compound & space group & case & method & calculated direct gap E$_g$,dir [eV] \\
\hline
CaGeTe$_2$ & No. 166 & under 1 GPa & DFT-HSE06 & 2.087 \\